First-principles data

Formula & System & Functional & Remark & Shortest bond length N-Al [Å] & Longest bond length N-Al [Å] & Bond length N-Al (to the adsorbate) [Å] \\
\hline
NH$_2$/H-terminated AlN(10$\bar{1}$0) (one NH$_2$ on each top-layer Al, one H on each top-layer N) & surface N atom (bonded to 3 Al, and to Al of the adsorbate; 1.7 Å below the adsorbate-free surface's top heavy atom) beside the adsorbed product of the step N-AlMe(OiPr)* + NH3 → N-Al(NH2)(OiPr)* + CH4 (earlier: AlMe2(OiPr) monomer binds at N-H and loses Me as CH4), coverage 1.08 per nm² & r2SCAN+rVV10 & the product may have lower forms & 1.88 & 1.90 & 1.90 \\